Calculated properties

With HSE, we obtain for a-Ta15.8Si12.3La7O45.4N19.5 (remark: a learned potential made the glass) a calculated electronic gap counting tail states of 3.57 eV.